First-principles data

* ZnTiN$_{2}$ (#122), T/K = 300: DFT-r2SCAN frequency below which heat is carried in 100 nm grains (50%) 96 cm-1, frequency below which heat is carried in 100 nm grains (90%) 216 cm-1
* BiHfIrO$_{6}$ (#163), T/K = 600: DFT-r2SCAN frequency below which heat is carried in 100 nm grains (50%) 47 cm-1, frequency below which heat is carried in 100 nm grains (90%) 321 cm-1